Calculated properties

Formula & System & Method & IAO net charge q(Ni) [e] & avg. IAO charge per bound NH3 [e] & Average H2O ligand charge (IAO) [e] & IAO charge on the most positive H [e] & Ni atomic spin density \\
\hline
[Ni(NH₃)₄(H₂O)₂]³⁺(aq) & octahedral, one unpaired electron & ωB97M-V/SMD//B3LYP-D4 with no outer waters & 1.48 & 0.33 & 0.10 & 0.438 & 0.95 \\